Computed values

[r²SCAN-D4/SMD//B3LYP-D4] In–P bond scission in In(OH)2(H2O)-PH2, a molecular model of InP, via acidic hydrolysis with H3O⁺ in water, hydrolysis, 1 extra explicit water, 1 M etchant (remark: this method missed its lab check; includes the metal's uptake of water; the metal may hold too few waters; with so few waters the separated reactants lie too high, so the etchant seems too reactive): reactant-complex free energy at 25 °C, referenced to the free reactants = -54.5 kJ mol⁻¹, first-TS Gibbs energy measured from the separated reactants, 2 H transfers, 25 °C = 36.6 kJ mol⁻¹, Gibbs free energy of the intermediate (bond intact, no new ligand other than water on the metal) relative to the separated reactants at 25 °C = -21.5 kJ mol⁻¹, ΔG of TS2 vs. separated reactants (In–P cleavage, 25 °C) = 1.0 kJ mol⁻¹, Gibbs free energy change from the separated reactants to the product complex at 25 °C = -1.9 kJ mol⁻¹
[r²SCAN+rVV10] a-SnO2, one Ar atom, at one cell's bottleneck, in a ring of 5 Sn and 5 O atoms, centred 1.1 Å from the nearest atom of the undisturbed glass, closest contact Ar to O 2.54 Å, at the transition state (remark: a learned potential made the glass; bonds of the glass change; a lower path may be missing): Bader charge on Ar = -0.03 e, Δr_max of the host atoms = 1.92 Å, distortion energy of the glass matrix = 3.59 eV
[r²SCAN] a-In-Zn-O (cation ratio In:Zn = 1:3), O atom (bonded to 4 Zn; 2.84 Å from the defect) at an O vacancy with one H 2.2 Å away (charge -1; as H on metal; the missing O was bonded to 1 In and 3 Zn; the metals nearest to the vacant site are Zn at 1.6 Å, In at 1.9 Å, Zn at 2.1 Å, Zn at 2.2 Å and Zn at 3.2 Å) (remark: such values missed their lab check; a learned potential made the glass; the structure isn't a minimum in HSE06; it may ionize in a larger cell; metals trap two of the electrons, and in HSE06 such forms are almost never as stable as charge +1): ¹⁷O quadrupolar coupling constant C_Q = -2.20 MHz, η_Q = 0.38
[RPBE on rescaled r²SCAN geometries] Ni3Si in Pm-3m, cubic, Cl_i center, in 1 bar HCl + 1 bar H2, provided no compound precipitates (remark: not checked against measurements; the small cell strains the interstitial, raising its energy): log10 of the equilibrium concentration of dissolved Cl in atoms per host atom at 100 °C = -100.1, log10 of the equilibrium concentration of dissolved Cl in atoms per host atom at 400 °C = -57.4, log10 of the equilibrium concentration of dissolved Cl in atoms per host atom at 800 °C = -37.5
[RPBE] a single Zn adatom on bare cubic TaN(100), distorted, unreacted with the surface (remark: the same calculation in r2SCAN+rVV10 missed its lab check; a soft, vacancy-free slab, unlike the real crystal): adatom binding energy E_b, free-atom reference (positive = bound) = 0.15 eV
[DD-PBE0 on HSE06 geometries] 4H-SiC, Ag_Si center, 4H polytype, charge 0, spin 3/2, on the hexagonal site of Si, about C3v symmetry, nucleus: Si with 4 C at 1.88 to 1.89 Å, 6.18 Å from the atom with the most spin, mean of 3 alike (remark: the isotropic part lacks core polarization): ²⁹Si isotropic hyperfine coupling constant = -0.83 MHz, ²⁹Si dipolar hyperfine coupling T (A∥ = a_iso + 2T) = -0.31 MHz
[HSE06 on r²SCAN geometries] amorphous mixed oxide of indium, gallium and zinc in the atomic proportions 2:1:1, O atom (neighbours Ga at 1.83 Å (which has 4 O), In at 2.10 Å (2 O), In at 2.12 Å (6 O); 3.21 Å from the defect) at an O vacancy holding one H (charge 0; as H on metal; the missing O was bonded to 1 In, 1 Ga and 1 Zn; nearest metals Ga at 1.7 Å, Zn at 1.9 Å, In at 2.5 Å, In at 3.7 Å and In at 3.9 Å) (remark: not checked against measurements; a learned potential made the glass; it may ionize in a larger cell; this form is never the stable one in HSE06): ¹⁷O isotropic hfcc = -55.0 MHz, smallest-magnitude principal component of the oxygen-17 hyperfine interaction = -46.0 MHz, ¹⁷O hyperfine principal value (intermediate in magnitude) = -46.7 MHz, principal ¹⁷O hyperfine coupling constant of largest magnitude = -72.2 MHz
[HSE06-D3(BJ)//r²SCAN+rVV10] hydroxyl-covered α-Al2O3(0001) surface bearing 15.3 bridging OH groups nm⁻², reaction O-SiMe3* + WF6 → O-WF5* + SiMe3F (inhibitor's displacement; following O-H* + SiMe3(NMe2) → O-SiMe3* + HNMe2; the grafted Si is bonded to one O of the surface), slab model with a 1.37 nm² lateral cell (remark: not checked against measurements; other bonds change too): energy of reaction between isolated reactants and isolated products = -1.14 eV
[r²SCAN] HF-modified Ge(100) (1.6 HF nm⁻² added to the bare p(2×2) buckled-dimer surface), recoil ejection of H from the surface, H bonded to 1 surface Ge atom and 0.15 Å lower than the highest atom, initial velocity along the outward normal, 1.28 nm² supercell, T = 0 K (remark: this method missed its lab check on differences between elements' cohesive energies): neutral H removal energy at frozen geometry = 3.14 eV
[r²SCAN+rVV10] otherwise clean GaN(10-10) surface, reaction GaCl3(g) + NH2* → NH(GaCl2)* + HCl(g) (exchange with a surface group; the two bonds swap partners) at a surface Ga atom, neighbouring N atom carrying H, lateral cell area 1.32 nm²: ΔE_ZPE of adsorption, prior to reaction = 0.09 eV
[RPBE] missing O atom near the interface of a HfO2 film on Si(001), 2.7 Å into the amorphous HfO2 from interface 1, the upper (001) face of Si against HfO2, total charge 0, reaction: the O vacancy + H2 → 2 H on its cations (remark: one path at one site in one model; the start was held apart, and is no minimum; the H2 is bound to the site; not checked against measurements): relative energy of the initial state (zero: separated neutral site and H2 gas molecule) = 0.94 eV
[rev-vdW-DF2] P on N's site beside a vacancy of N in free-standing monolayer h-BN (remark: such values missed their lab check): donor level (+/0) above E_v = 1.02 eV, ε(+1/0) − E_vac = -4.96 eV, acceptor level (0/-) above E_v = 3.07 eV, ε(0/-1) − E_vac = -2.90 eV
[rev-vdW-DF2] 5L WSe2 with layer sequence AbA–BcB–CaC–BcB–AbA (bottom to top), stacking order: bottom → top, anions: uppercase (remark: not checked against measurements; sensitive to the choice of valence shells): areal binding energy per interlayer interface = 22.48 meV Å⁻²
[DD-r²SCAN] tetragonal GeO2, V_O-Sb_Ge, lowest-energy configuration for each charge state (remark: not checked against measurements): relaxation volume in charge state +1 with the Fermi level at the valence band maximum = 6.6 Å³, relaxation volume (charge state +1, electron reservoir at the CBM) = 15.0 Å³, formation energy shift per percent of tensile biaxial (001) strain, q = +1, at E_F = E_V = -182 meV/%, strain coefficient of the formation energy for uniaxial stress along [100], tension positive, charge state q = +1, E_F = VBM = -48 meV/%
[rev-vdW-DF2] amorphous InGaZnO4 with 6.9 OH per nm², band of the Ga-O stretch of O bonded to Ga and Hf (mixed with the Hf-O stretch of O bonded to Ga and Hf; one mode per cell) at the reacting site after the step O-H* + HfCl4 → O-HfCl3* + HCl, 1.2 nm² cell (remark: one small patch, and a learned potential made the glass; the product may have lower forms): average length of the stretching bonds = 1.852 Å
[HSE] nitrogen dangling bond with two Ga neighbours and one Al neighbour plus an added F atom, near the interface of Si3N4 grown on the polar faces of Al0.25Ga0.75N, Si3N4/Al0.25Ga0.75N interface 2, nitrogen-polar (000-1) orientation of the Al0.25Ga0.75N, 1.0 Å into the Al0.25Ga0.75N (remark: one site in one model; the defect moves or rebonds away from this site; the site was built around H, so may be tight; a lower structure may be missing; the passivant doesn't stay bonded at the defect; its depth differs with its charge; not checked against measurements): binding energy of F (positive for bound) referenced to the F interstitial 6.0 Å deep in Al0.25Ga0.75N, E_F at midgap of Al0.25Ga0.75N = 2.17 eV, F trapping energy relative to the F interstitial 6.0 Å into Al0.25Ga0.75N (positive = bound), E_F = E_C of Al0.25Ga0.75N = 2.17 eV